DFT results

- tellurantimony (Sb2Te3), Cr at the Sb position: HSE06 nearest-neighbour Cr–Te distance, charge state 0 2.79 angstrom, distance of the Cr atom from the lattice site, charge 0 0.30 angstrom, nearest-neighbour Cr–Te distance, charge state -1 2.81 angstrom, distance of the Cr atom from the lattice site, charge -1 0.19 angstrom
- ZnTe, Cr at the Zn position: DD-RSH-CAM (remark: this charge state isn't settled) nearest-neighbour Cr–Te distance, charge state +1 2.68 angstrom, distance of the Cr atom from the lattice site, charge +1 0.05 angstrom, nearest-neighbour Cr–Te distance, charge state 0 2.69 angstrom, distance of the Cr atom from the lattice site, charge 0 0.02 angstrom